DFT results

HSE06 on r2SCAN geometries predicts that an In atom (neighbours O at 2.10, 2.13, 2.16, 2.21, 2.23 and 2.36 Å; nearest metal Ga at 3.03 Å; 4.51 Å from the defect) at an O vacancy holding one H (charge 0; as H on metal; the missing O was bonded to 2 Ga and 1 Zn; nearest metals Zn at 2.1 Å, In at 2.1 Å, In at 2.5 Å, Ga at 3.2 Å and Ga at 3.6 Å) in amorphous In-Ga-Zn oxide (In:Ga:Zn = 2:3:1) (remark: a learned potential made the glass; this form is never the stable one in HSE06) has a net s spin on the atom (in its PAW sphere) of 0.003 electrons, a net p spin on the atom (in its PAW sphere) of 0.001 electrons and a net d spin on the atom (in its PAW sphere) of 0.000 electrons.